First-principles data

Within PBEsol ΔSCF on r2SCAN+rVV10 geometries, an N atom (in BClH2N; bonded to 2 H and B; accepting an H bond from O, donating an H bond to O) of the adsorbed product of the step O-BCl2* + NH3 → O-BCl(NH2)* + HCl (earlier: BCl3 binds at O-H and loses Cl as HCl) on α-cristobalite SiO2(101) with 4.9 single silanols per nm² (coverage 0.61 per nm²) (remark: not checked against measurements; the product may have lower forms) is found to have a N 1s CLS relative to N coordinated to 3 H in an isolated NH3 molecule of -0.42 eV.
Within PBEsol ΔSCF on r2SCAN geometries, a N_i center in beta-trisilicon tetranitride (charge -3, atom: N with 2 Si at 1.64 Å, 4.4 Å from the defect) (remark: such values missed their lab check) is found to have a ΔE_B(N 1s) relative to the same site in the perfect lattice of -3.11 eV and a N 1s core-level binding energy shift relative to the average over N sites in the perfect crystal of -3.40 eV.